Calculated properties

Compound & Symmetry & System & Theory & Remark & a$_{iso}$(²⁷Al) [MHz] & Axial part b of the aluminum-27 hyperfine interaction (A∥ = A$_{iso}$ + 2b) [MHz] \\
\hline
α-Al2O3 & R-3c & C on O's site, charge +3, spin 1/2, about C1 symmetry, nucleus: Al with 5 O at 1.76 to 2.07 Å and 1 C at 2.16 Å, 2.16 Å from the atom with the most spin & PBEsol on HSE06 geometries & the isotropic part lacks core polarization & 38.6 & 4.95 \\